First-principles data

- PbBrI in Pnma, (100) surface, 8.7 Å film: PBEsol+D3(BJ) (remark: doubtful: it includes the strain energy of another functional's geometry) surface energy per unit area 0.34 J/m2
- tetragonal BiCsSr in P4/nmm, #129: GGA-PBEsol computed width of the largest electronic gap close to EF 0.815 eV, computed E_gap (HOMO-LUMO) 0.815 eV
- monoclinic LaRuSn in C2/m, #12, Va_La× defect, 36 atoms/cell: GGA-PBEsol density of states N(E) averaged over approximately EF ± 0.4 eV 0.644 states/eV per atom
- monoclinic CoHf2Sn in P2_1/m, #11, (100) face, 10.9 Å thick film: r²SCAN surface energy per unit area 1.39 J/m2
- MoW3S6 in Pm: SOGGA11 heat of formation -0.56 eV per atom
- orthorhombic AgMo3 in Cmmm, #65, (010) face, 8.7 Å thick film: r²SCAN surface energy per unit area 2.21 J/m2
- tetragonal Fe2MoPt3 in P4/mmm, #123: GGA-PBEsol density of states N(E) averaged over approximately EF ± 0.2 eV 0.661 states/eV per atom, near-EF spin polarization -13.71 %, Voigt–Reuss–Hill shear modulus 128.7 GPa, Young's modulus (Voigt–Reuss–Hill average) 329.2 GPa, second-order elastic constant C11 489.2 GPa, second-order elastic constant C12 82.21 GPa
- zinc telluride, Ru_Zn defect, on 1 of 16 sublattice sites: DFT-LDA M_tot per cell 2 μ_B, largest atomic spin magnetic moment 1.141 μ_B
- Ti3B3N in Cmcm, (001) surface, 7.5 Å film: r²SCAN density of states N(E) averaged over approximately EF ± 0.2 eV 0.454 states/eV per atom
- orthorhombic Co2Ta3V in Fmm2, #42: SOGGA11 cell volume per atom 15.4 Å³/atom
- Ba2Al4Si3Ge in P-4m2, neutral Si vacancy (5-fold site), 30-atom cell, from the pure elements: optB88-vdW (remark: doubtful: it includes the strain energy of another functional's geometry) formation energy 1.59 eV
- GePdSe4, ultrathin sheet: r²SCAN IP 5.83 eV
- NbPt5Pd2 in I4/mmm, Ta substituting for Nb, 1 in 5: r²SCAN+D3(BJ) substitution energy -0.26 eV
- tetragonal Co2Si2W in I4/mmm, #139, (100) face, 7.0 Å thick film: HSE12s (remark: doubtful: it includes the strain energy of another functional's geometry) surface energy per unit area 2.63 J/m2
- Hf2ZnC in R-3m, (11-20) surface, 6.5 Å film: PET-MAD-S 1.6 (machine-learned potential) surface energy per unit area 2.41 J/m2
- scandium thiophosphate, Sn_Sc defect in a sheet, on 1 of 6 sublattice sites: GGA-PBEsol EA 5.55 eV
- tetragonal AgAu3La2Sn4 in P-4m2, #115, Va_La× defect, supercell size: 30 atoms, reference: pure elements: r²SCAN formation energy 3.78 eV
- cubic lithium sulfide, (110) face, 8.0 Å thick film: GGA-PBEsol IP 5.37 eV
- tetragonal In2NTi6 in P4/mmm, #123, Sn_Ti defect (14-fold site), x_Sn = 16.7%: r²SCAN+SOC density of states N(E) averaged over approximately EF ± 0.4 eV 0.987 states/eV per atom
- tetragonal Co2Pt in I4_1/amd, #141, (001) face, 5.5 Å thick film: PBEsol+DMFT computed Eg 0.00 eV
- trigonal C4Hf3Ti2W3 in P3m1, #156, Va_Hf× defect (site 2 of 3), 48 atoms/cell: r²SCAN average outward breathing displacement of the defect's nearest neighbours 0.031 Å, largest displacement of a host atom 0.323 Å
- hexagonal C2GaSTi4 in P-6m2, #187, Zn_Ga defect, on 1 of 4 sublattice sites: PET-OMat-S (machine-learned potential) substitution energy 0.83 eV
- HfIr2Zn in Fm-3m, (110) surface, 6.6 Å film: HSE work function φ 4.53 eV
- CsVSSe2 in P-1: r²SCAN largest atomic spin magnetic moment 1.030 μ_B